First-principles data

When a H interstitial in diamond-cubic Ge (Fd-3m) (at the measured lattice, charge 0, spin 1/2, about D3d symmetry, nucleus: Ge with 4 Ge at 2.44 to 2.45 Å, 7.66 Å from the atom with the most spin, mean of 6 alike) is calculated with DFT-HSE06 (remark: this charge is never the stable one; probably depends on the cell's size; the isotropic part lacks core polarization), the isotropic hyperfine coupling A_iso of the ⁷³Ge nucleus is -8.05 MHz and the anisotropic ⁷³Ge hyperfine coupling constant b (A∥ = a + 2b) is -0.12 MHz.

We ran DD-PBE0 on HSE06 geometries on N on O's site next to N on O's site in rutile GeO2 (P42/mnm) (charge -1, spin 1/2, about C1 symmetry, nucleus: Ge with 5 O at 1.87 to 1.93 Å and 1 N at 1.90 Å, 1.9 Å from the atom with the most spin) (remark: the isotropic part lacks core polarization) and found that its isotropic hyperfine coupling A_iso of the ⁷³Ge nucleus is 18.9 MHz and its anisotropic ⁷³Ge hyperfine coupling constant b (A∥ = a + 2b) is 0.47 MHz.

When Sn at the Ge position paired with a Si monovacancy in zincblende Si0.5Ge0.5 (F-43m) (an ordered alloy, charge 0, spin 1, about C3v symmetry, nucleus: Ge with 3 Si at 2.40 to 2.45 Å, with the most spin, mean of 3 alike) is calculated with PBEsol on HSE06 geometries (remark: the ground state is unsure; probably depends on the cell's size; the isotropic part lacks core polarization), the isotropic hyperfine coupling A_iso of the ⁷³Ge nucleus is -39.4 MHz and the anisotropic ⁷³Ge hyperfine coupling constant b (A∥ = a + 2b) is -4.07 MHz.